Ba3Ge2S7 in P2_1/c, no. 14 was studied in r2SCAN+rVV10, where its net magnetization equals 0.00 μB per atom. Within r2SCAN, Ga2Sc7Te2 in Imm2, no. 44 is found to have a net magnetization of 0.00 μB per atom. Within HSE06, Bi2O7Pt2 in Fd-3m, no. 227 is found to have a net magnetization of 0.00 μB per atom. Nb3Te2 in I4/mmm, no. 139 was studied in vdW-DF-cx, where its net magnetization equals 0.00 μB per atom.